Task: estimate the DFT-PBEsol result for tetragonal Pb3ZrNb2O9 (P4/mmm, #123).
Answer: volume 14 Å³/atom